First-principles data

Ba6ZrO8 (Fm-3m) was studied in rigid-ion Morse (force field), where its bulk modulus equals 58 GPa.

Within PET-OMat-S (machine-learned potential), orthorhombic Cu$_{2}$Cs$_{2}$SSe (Amm2) is found to have a bulk modulus of 15 GPa.

CuZnGaS3 (Cm) was studied in HSEsol, where its bulk modulus equals 85 GPa.

Within PBEsol, rhombohedral Sc$_{4}$PdNi$_{3}$ intermetallic (R-3m) is found to have a bulk modulus of 121 GPa.

Within PBEsol, monoclinic platinum germanide Pt$_{5}$Ge$_{2}$ (C2/c) is found to have a bulk modulus of 194 GPa.

Within PET-MAD-S 1.6 (machine-learned potential), ScPt2In (P4/mmm) is found to have a bulk modulus of 134 GPa.

Within PBEsol, tetragonal Sc$_{2}$ZrAl$_{5}$ intermetallic (I4/mmm) is found to have a bulk modulus of 94 GPa.

tetragonal HfIr$_{2}$In intermetallic (I4/mmm) was studied in PET-MAD-S 1.6 (machine-learned potential), where its bulk modulus equals 206 GPa.

tetragonal calcium palladium aluminum silicide CaPdAlSi$_{2}$ (I-4m2) was studied in PBEsol, where its bulk modulus equals 102 GPa.

hexagonal zirconium titanium tin silicide Zr$_{3}$Ti$_{3}$Sn$_{2}$Si (P-62m) was studied in PBEsol, where its bulk modulus equals 125 GPa.

hexagonal Cr$_{2}$W$_{2}$CN$_{3}$ (P-6m2) was studied in PBEsol, where its bulk modulus equals 377 GPa.

Within PBEsol, monoclinic SrScAu$_{2}$Zn$_{2}$ intermetallic (C2/m) is found to have a bulk modulus of 69 GPa.

Within PET-MAD-S 1.6 (machine-learned potential), triclinic radium iodide RaI$_{4}$ (P-1) is found to have a bulk modulus of 13 GPa.

tetragonal lanthanum aluminum indium oxide La$_{4}$AlInO (I4mm) was studied in PBEsol, where its bulk modulus equals 56 GPa.

Within PET-OMAD-S (machine-learned potential), orthorhombic Sc$_{2}$PtPdGa$_{4}$ intermetallic (Amm2) is found to have a bulk modulus of 117 GPa.

orthorhombic tungsten molybdenum vanadium oxide W$_{2}$MoVO$_{8}$ (Cmm2) was studied in PBEsol, where its bulk modulus equals 286 GPa.

Within PET-MAD-S 1.6 (machine-learned potential), hexagonal ScTi$_{2}$Zn$_{6}$ intermetallic (P6/mmm) is found to have a bulk modulus of 88 GPa.

Within PBEsol, rhombohedral Ca$_{4}$Mg$_{3}$ intermetallic (R-3) is found to have a bulk modulus of 24 GPa.

Within PBEsol, monoclinic CoCu$_{2}$Al$_{4}$ intermetallic (Cm) is found to have a bulk modulus of 123 GPa.

cubic Ba$_{3}$SrAg intermetallic (Pm-3m) was studied in PET-MAD-S 1.6 (machine-learned potential), where its bulk modulus equals 9 GPa.

Within PBEsol, Ta2Mo (P4/nmm) is found to have a bulk modulus of 229 GPa.

YPdBi2 (P4/nmm) was studied in PET-OMAD-S (machine-learned potential), where its bulk modulus equals 70 GPa.

triclinic B$_{4}$Te$_{3}$SeS$_{4}$ (P1) was studied in PET-MAD-S 1.6+D3(BJ) (machine-learned potential), where its bulk modulus equals 13 GPa.

Within PBEsol, C40 niobium digermanide is found to have a bulk modulus of 159 GPa.

Within PET-OMat-S (machine-learned potential), trigonal hafnium tungsten nitride HfWN (P3m1) is found to have a bulk modulus of 234 GPa.

Within MACE-MPA-0+D3(BJ) (machine-learned potential), monoclinic Ag$_{2}$Se$_{3}$STa$_{2}$O$_{14}$ (Pm) is found to have a bulk modulus of 36 GPa.

rhombohedral NaK$_{4}$At$_{5}$ (R-3m) was studied in PET-MAD-S 1.6 (machine-learned potential), where its bulk modulus equals 11 GPa.

orthorhombic Ta$_{11}$Nb intermetallic (Cmmm) was studied in SevenNet-l3i5 (machine-learned potential), where its bulk modulus equals 195 GPa.

Within r2SCAN, tetragonal lithium silver chloride LiAg$_{2}$Cl$_{3}$ (I4/mmm) is found to have a bulk modulus of 45 GPa.

rhombohedral lanthanum iron cobalt oxide La$_{2}$FeCoO$_{6}$ (R-3) was studied in PET-OMat-S+D3(BJ) (machine-learned potential), where its bulk modulus equals 165 GPa.

Within PBEsol, monoclinic ZrTa$_{5}$Ru$_{6}$ intermetallic (P2/m) is found to have a bulk modulus of 259 GPa.

tetragonal cadmium mercury oxide Cd$_{4}$HgO$_{5}$ (I4/m) was studied in SevenNet-0 (machine-learned potential), where its bulk modulus equals 128 GPa.